DFT results

Task: estimate the HSE06 result for the Li8Pb3 (110) surface (C2/m) (4.0-Å-thick slab).
Answer: work function 3.00 eV

Q: What does r2SCAN+SOC give for IrRh2Zn (I-4m2)?
A: The volume is 13.7 Å³/atom.

Q: What does r2SCAN give for Ag4Zn2Ga5 (C2/m)?
A: The computed band gap is 0.00 eV.

Q: What does r2SCAN give for the PdNi4Cu4 (001) surface (I4/mmm) (3.5-Å-thick slab)?
A: The work function is 4.81 eV.

Task: estimate the PBEsol result for the MgSc3Zn (001) surface (Cmcm) (9.4-Å-thick slab).
Answer: work function 3.56 eV

Task: estimate the r2SCAN result for the (11-20) surface of Rb2HfF6 (P-3m1) (6.1 Å film).
Answer: mean distance to the nearest neighbour 2.162 Å, distance between the film's outermost nuclei 5.417 Å and shortest distance between two atoms 1.947 Å

Q: What does PBEsol give for a (11-20)-oriented slab of MgYAu4Zn2 (roughly 9 angstroms thick)?
A: The work function is 4.29 eV.

Q: What does HSE06 give for CsRbAuP (P2_1/m)?
A: The computed widest gap near the Fermi level is 1.392 eV and the computed gap between filled and empty levels is 1.392 eV.

Q: What does HSE06 give for BaSr3In4P4 (I4mm)?
A: The density of states within about 0.4 eV of the Fermi level is 0.184 states/eV per atom and the energy of mixing from SrInP and BaInP in the P4/nmm structure is 10.71 meV/atom.

Task: estimate the PBEsol result for a sheet of YHSe2.
Answer: ionization energy 5.91 eV

Task: estimate the HISS result for a neutral indium-on-gallium antisite (site 4 of 7) in ordered In0.125Ga0.875Te0.125Se0.875 (P3m1) (48-atom host supercell).
Answer: computed widest gap near the Fermi level 1.242 eV and computed gap between filled and empty levels 1.242 eV

Q: What does r2SCAN+rVV10 give for a nanosheet of CdSn2S3 (Imm2) (layer number N = 1) (remark: doubtful: it relaxed to a cell whose proportions differ from the given one's by over 8%)?
A: The computed band gap is 1.76 eV.